First-principles data

SrCaCu2O4 (space group P4/mmm) / r2SCAN+U (remark: without scattering by spins) / lattice thermal conductivity along a at 300 K by the Boltzmann equation in r2SCAN+U: 10.25 W/(m K) / lattice thermal conductivity along b at 300 K by the Boltzmann equation in r2SCAN+U: 10.25 W/(m K) / lattice thermal conductivity along c at 300 K by the Boltzmann equation in r2SCAN+U: 4.64 W/(m K) / lattice thermal conductivity in its best direction at 300 K by the Boltzmann equation in r2SCAN+U: 10.25 W/(m K) / mean lattice thermal conductivity with one isotope of each element at 300 K by the Boltzmann equation in r2SCAN+U: 8.47 W/(m K)
La3O6V (space group Cmc2_1, orthorhombic) / r2SCAN+U (remark: without scattering by spins) / lattice thermal conductivity along a at 300 K by the Boltzmann equation in r2SCAN+U: 2.54 W/(m K) / lattice thermal conductivity along b at 300 K by the Boltzmann equation in r2SCAN+U: 2.13 W/(m K) / lattice thermal conductivity along c at 300 K by the Boltzmann equation in r2SCAN+U: 3.36 W/(m K) / lattice thermal conductivity in its best direction at 300 K by the Boltzmann equation in r2SCAN+U: 3.36 W/(m K) / mean lattice thermal conductivity with one isotope of each element at 300 K by the Boltzmann equation in r2SCAN+U: 2.68 W/(m K)